Simulation summary

sX-LDA predicts that Cu₂ScInS₄ in P222₁, No. 17 has a calculated minimum vertical band gap of 2.191 eV.